Calculated properties

the gas-phase protolysis Ti(N(CH3)2)2Cl2 + N2H4 → Ti(N(CH3)2)(NH2NH)Cl2 + HN(CH3)2 was studied in ωB97X-D3(BJ), where its Ti–N interatomic distance for the bond that reacts in the first reactant equals 1.84 Å, its Ti–N Mayer bond order in the first reactant (reacting bond) equals 1.15, its Hirshfeld partial charge on the Ti atom of the first reactant equals 0.45 e, its H–N interatomic distance for the bond undergoing reaction in the second reactant equals 1.02 Å and its Mayer bond index for the H-N bond that reacts in the second reactant equals 0.99.
Within ωB97X-D3(BJ), the transition state of the gas-phase reaction Ti(N(CH3)2)4 + SiH3NHSiH3 → Ti(N(SiH3)2)(N(CH3)2)3 + HN(CH3)2 (singlet path, step 2 of 2; second reactant: a molecular model of an imide bridge; surface modeled: silicon nitride) is found to have a titanium–nitrogen distance for the bond that the reaction cleaves of 2.11 Å, a Mayer bond order of the Ti–N bond broken in the reaction of 0.57, a hydrogen–nitrogen distance for the bond that the reaction cleaves of 1.51 Å, a Mayer bond order of the H–N bond broken in the reaction of 0.30, a Ti-N bond distance (bond that forms during the reaction) of 3.25 Å and a bond order (Mayer) of the Ti–N bond formed on going from reactants to products of 0.09.
the reactant complex of the gas-phase reaction Ti(N(CH3)2)4 + cyclo[NHSiH2NHSiH2] → Ti(NHSiH2NHSiH2N(CH3)2)(N(CH3)2)3 (singlet; second reactant: a molecular model of a silazane ring of two Si; surface modeled: silicon nitride) was studied in ωB97X-D3(BJ), where its titanium–nitrogen distance for the bond that the reaction cleaves equals 2.24 Å, its Mayer bond order of the Ti–N bond broken in the reaction equals 0.35, its silicon–nitrogen distance for the bond that the reaction cleaves equals 1.77 Å, its Mayer bond order of the Si–N bond broken in the reaction equals 0.96, its Ti-N bond distance (bond that forms during the reaction) equals 2.64 Å and its bond order (Mayer) of the Ti–N bond formed on going from reactants to products equals 0.24.
Within ωB97X-D3(BJ), the gas-phase protolysis Ti(N(CH3)2)2Cl2 + CH3OH → Ti(N(CH3)2)(CH3O)Cl2 + HN(CH3)2 is found to have a Ti–N interatomic distance for the bond that reacts in the first reactant of 1.84 Å, a Ti–N Mayer bond order in the first reactant (reacting bond) of 1.15, a Hirshfeld partial charge on the Ti atom of the first reactant of 0.45 e, a H–O interatomic distance for the bond undergoing reaction in the second reactant of 0.96 Å and a Mayer bond index for the H-O bond that reacts in the second reactant of 0.98.
the transition state of the gas-phase ligand exchange Ti(N(CH3)2)2Cl2 + Si2H6 → TiH(N(CH3)2)Cl2 + CH3N(CH3)SiH2SiH3 (singlet path) was studied in ωB97X-D3(BJ), where its breaking Ti–N bond length equals 1.98 Å, its Ti–N Mayer BO (bond being broken) equals 0.78, its breaking Si–H bond length equals 1.55 Å, its Si–H Mayer BO (bond being broken) equals 0.63, its length of the developing titanium–hydrogen bond equals 1.97 Å and its Mayer bond order (MBO) of the Ti–H bond being formed equals 0.29.
Within ωB97X-D3(BJ), the transition state of the gas-phase ligand exchange Ti(N(CH3)2)4 + Al(CH3)2Cl → Ti(N(CH3)2)3Cl + Al(N(CH3)2)(CH3)2 (singlet path) is found to have a breaking Ti–N bond length of 3.38 Å, a Ti–N Mayer BO (bond being broken) of 0.06, a breaking Al–Cl bond length of 2.39 Å, an Al–Cl Mayer BO (bond being broken) of 0.44, a length of the developing titanium–chlorine bond of 2.39 Å and a Mayer bond order (MBO) of the Ti–Cl bond being formed of 0.67.
Within ωB97X-D3(BJ), the gas-phase protolysis Ti(N(CH3)2)4 + (CH3)2NNH2 → Ti(CH3N(CH3)NH)(N(CH3)2)3 + HN(CH3)2 is found to have a d(Ti–N) of the new bond in the first product of 1.92 Å, a MBO of the newly formed Ti–N bond in product 1 of 1.02, a Ti Hirshfeld charge (first product) of 0.48 e, a length of the new hydrogen–nitrogen bond in the second reaction product of 1.01 Å and a Mayer bond order of the second product's new hydrogen–nitrogen bond of 0.98.
the third transition state in the aqueous cleavage of the Ti-N bond of Ti(OOH)(OH)2-NHTi(OH)3 (a cluster model of titanium nitride in peroxide) by H2O2 (keeping its O-O bond) (3 further explicit waters, etchant at 1 mol/L, a path on which the metal first binds the new group; at this point: H transfer) was studied in B3LYP-D4/C-PCM, where its Ti–N(leaving group) distance equals 2.149 Å and its imaginary-mode frequency νi (magnitude) equals 669 cm⁻¹.